Simulation summary

crystal & space group & case & theory & remark & result \\
\hline
Li$_{2}$Mn$_{2}$(PO$_{4}$)$_{3}$ & P2$_{1}$/c, no. 14 & - & r²SCAN+U & the magnetic order is undecided & magnetic moment per atom 0.0 μ_B/atom \\
Mg$_{2}$Ga$_{5}$ & I4/mmm, no. 139 & - & r2SCAN meta-GGA & - & compression modulus 63 GPa \\
SrGd$_{2}$BeO$_{5}$(2 1 0) surface & Pna2$_{1}$, no. 33 & - & r2SCAN meta-GGA & - & surface energy σ 1.3 J/m^2 \\
W$_{2}$Al$_{3}$Ge & P1, no. 1 & - & r2SCAN meta-GGA & - & modulus of elasticity in shear 103 GPa; E-modulus 259 GPa \\
TiFeP & P-62m, no. 189 & - & r2SCAN meta-GGA & - & formation energy from the elements -1.0 eV/atom \\
Mg$_{6}$NiO$_{8}$ & Fm-3m, no. 225 & - & r²SCAN+U & - & magnetic moment per atom 0.0 μ_B/atom \\
indium(I) tetrafluoroborate (InBF$_{4}$) & Pnma, no. 62 & - & r²SCAN+rVV10 & - & crystallographic density D$_{x}$ 3.78 g/cc; energy above the convex hull of competing phases -97 meV atom⁻¹; cohesive energy per atom 4.82 eV/atom \\
Co2Al3 & I4/mmm & - & r2SCAN meta-GGA & - & formation energy from the elements -0.5 eV/atom \\
B$_{2}$MnMo & Amm2, No. 38 & - & r2SCAN meta-GGA & - & modulus of elasticity in shear 191 GPa; E-modulus 460 GPa \\
BiOS & I4/mmm, no. 139 & neutral point defect V$_{\mathrm{Bi}}$, Bi-rich & r²SCAN+rVV10 & - & defect formation energy 3.5 eV \\
K$_{2}$SnSe$_{3}$(1 0 0) surface & P2$_{1}$/c, no. 14 & - & r2SCAN meta-GGA & - & valence band maximum below the vacuum level 4.8 eV \\
Ag16Hg8Ge7IrO32 & P1 & - & r2SCAN meta-GGA & - & magnetic moment per atom 0.0 μ_B/atom \\
BaAgIn4 & Cmcm & (150) surface & r2SCAN meta-GGA & - & work function Φ 3.4 eV \\
GdPd2Al3 & P6/mmm & (11-21) surface & r2SCAN meta-GGA & - & surface energy σ 1.6 J/m^2 \\
Ga$_{3}$SiCN$_{3}$ & Pm, no. 6 & point defect Cu$_{\mathrm{Ga}}$ & r²SCAN, against HSE06's band edges & - & energy of the defect's acceptor level (E$_{VBM}$ = 0) 1.29 eV; depth of the deepest CTL from the closest band edge 1.29 eV \\
La2SbI2 & P-3m1 & (0001) surface & r²SCAN+rVV10 & - & work function Φ 3.9 eV \\
C15 LuNi$_{2}$ & - & - & r2SCAN meta-GGA & - & compression modulus 144 GPa \\
Pb$_{3}$CuGe$_{5}$O$_{14}$ & C2/c, no. 15 & - & r2SCAN meta-GGA & the magnetic order is undecided & maximum on-site magnetic moment 0.68 μ_B; saturation magnetization 0.04 T; energy by which FM order is favored over the best competing order 0.0 meV per magnetic atom \\
SrMnGe2O6 & C2/c & (22-1) surface & r²SCAN+U & - & surface energy σ 0.9 J/m^2 \\
Y$_{2}$CoGa$_{8}$(1 1 3) surface & P4/mmm, no. 123 & no spin & r2SCAN meta-GGA & - & surface energy σ 1.1 J/m^2 \\
Rh$_{2}$WO$_{6}$(1 1 0) surface & P4$_{2}$/mnm, no. 136 & - & r2SCAN meta-GGA & - & work function Φ 5.9 eV \\
RbSbS2 & P-1 & neutral Sb vacancy, Sb-rich & r²SCAN+rVV10 & - & defect formation energy 2.4 eV \\
Hf4PdC3 & R-3m & - & r2SCAN meta-GGA & - & calculated band gap E$_{g}$ 0.0 eV \\
Ba$_{24}$Cr$_{7}$WO$_{48}$ & Cm, no. 8 & - & HSE06 hybrid DFT & - & calculated band gap E$_{g}$ 1.9 eV \\